* bare Cu(111), one impact of a neutral 50 eV Ar atom, incident at 55° from the normal, on a line that passes 1.26 Å from Cu at the top and 0.38 Å from Cu at the top, slab at 0 K, depths below the host's highest atom, negative above it: r²SCAN molecular dynamics (remark: one trajectory, not a mean) kinetic energy of the projectile (at 0.8 fs) 50.03 eV, kinetic energy of the projectile (at 5 fs) 49.99 eV, kinetic energy of the projectile (at 9.2 fs) 49.93 eV, kinetic energy of the projectile (at 13.4 fs) 49.77 eV, kinetic energy of the projectile (at 17.6 fs) 49.41 eV, kinetic energy of the projectile (at 21.8 fs) 48.50 eV